Calculated properties

Task: estimate the LDA result for La3SnO (Pm-3m) (+1.6% biaxial strain in the (001) plane, other dimensions held).
Answer: density of states within about 0.2 eV of the Fermi energy 0.936 states/eV per atom, strain-induced change in total energy 7.411 meV/atom and direction-averaged in-plane stress σip (positive for tension) 2.785 GPa

Q: What does r2SCAN give for Cu3Pt2 (R-3m) (+1.2% isotropic strain within the (0001) plane)?
A: The density of states within about 0.2 eV of the Fermi energy is 0.370 states/eV per atom, the strain-induced change in total energy is 4.128 meV/atom and the direction-averaged in-plane stress σip (positive for tension) is 3.959 GPa.

Q: What does optB88-vdW give for LaYPt2 (Amm2) (+1.6% biaxial strain in the (001) plane)?
A: The density of states within about 0.2 eV of the Fermi energy is 0.664 states/eV per atom, the average vF is 4.889 10⁵ m/s, the strain-induced change in total energy is 5.147 meV/atom and the direction-averaged in-plane stress σip (positive for tension) is 2.125 GPa.

Task: estimate the HISS+SOC result for YPd4CuGa2 (P4/mmm).
Answer: density of states within about 0.2 eV of the Fermi energy 0.384 states/eV per atom

Q: What does optB86b-vdW give for Pd2WV (Cmmm)?
A: The density of states within about 0.2 eV of the Fermi energy is 0.911 states/eV per atom and the average vF is 3.529 10⁵ m/s.

Task: estimate the HSE06 result for Ni2PtGe4 (R-3m).
Answer: density of states within about 0.2 eV of the Fermi energy 0.255 states/eV per atom, G_VRH 53.36 GPa, E_Hill 142.3 GPa, elastic constant C11 202.6 GPa, elastic constant C12 132.4 GPa and elastic constant C13 82.16 GPa

Q: What does HISS give for CuLaN (P4/nmm)?
A: The density of states within about 0.2 eV of the Fermi energy is 0.203 states/eV per atom.

Task: estimate the PBEsol result for RuCoNiAl3 (P4mm).
Answer: density of states within about 0.2 eV of the Fermi energy 0.399 states/eV per atom, G_VRH 110.3 GPa, E_Hill 277.7 GPa, elastic constant C11 292.1 GPa, elastic constant C12 146.0 GPa and elastic constant C13 128.5 GPa